Simulation summary

## 4H-SiC [P63mc], Cl on C's site next to interstitial H, 4H polytype, charge -1, spin 1/2, on the hexagonal site of C, about C1 symmetry, nucleus: Cl with 3 Si at 2.15 to 2.47 Å, part of the defect, 2.47 Å from the atom with the most spin
DD-PBE0 on HSE06 geometries results
remark: the isotropic part lacks core polarization
³⁵Cl isotropic hyperfine coupling constant: 17.3 MHz
b(³⁵Cl) (with A∥ = a + 2b): 2.70 MHz

## c-Si, pair made of a substitutional S impurity and the Cl interstitial (S_Si–Cl_i), charge 0, spin 1/2, about Cs symmetry, nucleus: Cl with 1 Si at 2.09 Å, part of the defect, 2.76 Å from the atom with the most spin
hybrid DFT (HSE06) results
remark: the isotropic part lacks core polarization; in a test radical the isotropic part was over 25% off the all-electron value
³⁵Cl isotropic hyperfine coupling constant: 81.4 MHz
b(³⁵Cl) (with A∥ = a + 2b): -1.86 MHz

## cubic diamond (C), substitutional Cl impurity (ClC), charge 0, spin 3/2, about C2v symmetry, nucleus: Cl with 4 C at 1.72 to 2.05 Å, part of the defect, 2.05 Å from the atom with the most spin
hybrid DFT (HSE06) results
remark: the ground state is unsure; the isotropic part lacks core polarization; in a test radical the isotropic part was over 25% off the all-electron value
³⁵Cl isotropic hyperfine coupling constant: 368 MHz
b(³⁵Cl) (with A∥ = a + 2b): -16.3 MHz